Calculated properties

formula	symmetry	case	method	remark	result
one added water molecule (whole or as two hydroxyls) in amorphous In-Ga-Zn oxide (In:Ga:Zn = 2:1:2)	-	at a site beside a void where it rests at charge 0 as two hydroxyls, with O bonded to Ga at 2.10 Å, Zn at 2.19 Å, In at 2.28 Å, and O bonded to Ga at 1.92 Å, Zn at 2.20 Å, In at 2.22 Å, Fermi level at the conduction band minimum, against water vapour	HSE06 (relaxed in HSE06)	a learned potential made the glass; not checked against measurements, and a related check on crystals missed; without dispersion; one site in one model	formation energy of the defect in the 0 charge state -0.32 eV
gaseous IrCp(CO)2	-	name: dicarbonyl(cyclopentadienyl)iridium	binary-encounter-Bethe (BEB) theory on Hartree-Fock orbitals with an ωB97M-V threshold	not checked against measurements; Hartree-Fock's electronic state may differ from DFT's	electron-impact total ionization cross section (TICS) at 8 eV 0.0716 Å²; electron-impact total ionization cross section (TICS) at 10 eV 0.526 Å²; electron-impact total ionization cross section (TICS) at 12 eV 1.40 Å²; electron-impact total ionization cross section (TICS) at 15 eV 3.16 Å²; electron-impact total ionization cross section (TICS) at 20 eV 6.81 Å²; electron-impact total ionization cross section (TICS) at 30 eV 13.2 Å²
removal of one iodine atom from an isolated GeBrI molecule to leave GeBr	-	-	CCSD(T)//ωB97X-D3(BJ)	not checked against measurements	D_0 2.65 eV
(001)-oriented anatase TiO₂/GeO₂ superlattice	-	2/2 periodicity in cation planes, stress-free P21/m structure, ideal anatase frame with a ≤ b	r2SCAN+rVV10	this method missed its lab check	a-axis soft-mode frequency 288 cm-1; b-axis soft-mode frequency 310 cm-1; c-axis soft-mode frequency 460 cm-1; soft-mode fraction of the ionic dielectric tensor component ε_ion,aa 0.41; ratio of the soft-mode dielectric strength to the ionic permittivity along b 0.52; soft-mode share of the c-axis lattice permittivity 0.98
zinc-blende SiGe	-	Si self-interstitial (Siᵢ), an ordered alloy, charge +2, Td symmetry, atom: the defect's Si, with 4 Si and 6 Ge as neighbours	DFT (r2SCAN)	further local modes may be missing	Einstein wavenumber ν̃_E in the stiffest direction with the remaining atoms held fixed 235 cm-1; single-atom vibrational frequency along the axis of intermediate stiffness with all other atoms frozen 234 cm-1; lowest principal Einstein frequency of the atom with the rest of the lattice held fixed 233 cm-1
BN	F-43m	interstitial As, with the pure elements as reservoirs	hybrid DFT (HSE06)	a lower state may be missing; the guest may have taken a host atom's site; not checked against measurements	defect formation energy at the valence band maximum (q = +3) 11.53 eV
GaN (gallium nitride)	-	Si–vacancy complex (Si_Ga–Vac_Ga), charge -1, spin 1/2, about C1 symmetry, nucleus: Si with 4 N at 1.69 to 1.81 Å, part of the defect, 5.15 Å from the atom with the most spin	PBEsol on HSE06 geometries	the isotropic part lacks core polarization	isotropic hyperfine constant a(²⁹Si) -0.40 MHz; b(²⁹Si) (A∥ = a + 2b) -0.12 MHz
Al + Pb system (two neutral atoms in free space)	-	spin-polarized (unrestricted), lowest state found	scalar-relativistic r2SCAN	-	⟨S²⟩(R = 2 Å) 0.77; ⟨S²⟩(R = 2.2 Å) 3.76; ⟨S²⟩(R = 2.4 Å) 3.76
monoclinic HfO2	P21/c	Au on Hf's site, net spin 0 μB at charge -1 and 1 μB at charge -2	HISS	the host also self-traps holes; such values missed their lab check	PL FWHM (0 K, hole capture, initial charge -2) 0.59 eV
Cl at the Rh(111)/TiN(111) coincidence interface with Ti-terminated TiN	-	solute coverage 1 atom per 1.00 nm², 16:13 coincidence cell, 13.9° rotation, TiN strained -0.4% and -0.4%	DFT (r2SCAN)	this method missed its lab check; an idealized interface, with no sites tried inside the TiN; the conductor would break within itself first	free-surface minus interface segregation energy per solute atom (Rice-Wang, negative = embrittling), with the solute on the TiN fracture surface -5.85 eV; shift in the work of separation per unit interface area due to segregation, for cleavage leaving the solute on TiN -0.94 J/m²
amorphous SiO₂ surface bearing 4.1 OH groups per nm²	-	reaction [C5H13O2Si]* + Ru(PhEt)(Et-chd) → [C5H13O2Si]Ru(PhEt)* + Et-chd (Ru(PhEt)(Et-chd) = (1-ethyl-1,4-cyclohexadiene)(ethylbenzene)ruthenium) at a full inhibitor layer of trimethoxy(propyl)silane (bound by Si(nPr)(OMe)3 + H* → SiC5H13O2* + CH4O; 2.8 per nm²), in-plane cell area 1.45 nm², pressure of the gas 10 Pa	transition-state theory on optB88-vdW//r2SCAN+rVV10	not checked against measurements; crowded by its periodic images; from a constrained structure, not a true saddle; one patch of a glass that a learned potential made; the constraint may raise the top; the slab has a lower form; the true top may be higher; with estimated vibrations	log10 of the net rate per site in s⁻¹ at 150 °C, for this reaction in the absence of competing ones -27.6; log10 of the net rate per site in s⁻¹ at 250 °C, for this reaction in the absence of competing ones -22.7; log10 of the net rate per site in s⁻¹ at 350 °C, for this reaction in the absence of competing ones -19.4
TaP	I41md	free-standing 1.71 nm thick (001) film, 12 atomic layers, unlike faces with the top one Ta-terminated, 300 K, current along the less conductive in-plane <100> axis	PBEsol + non-self-consistent spin-orbit coupling on rescaled r2SCAN geometries	not checked against measurements; functionals differ widely on its moments	ballistic conductance per unit width for a Fermi level shift of -0.2 eV 9.25 G₀/nm; ballistic conductance per unit width for a Fermi level shift of -0.1 eV 8.64 G₀/nm; ballistic conductance per unit width for a Fermi level shift of +0.1 eV 6.92 G₀/nm; ballistic conductance per unit width for a Fermi level shift of +0.2 eV 5.42 G₀/nm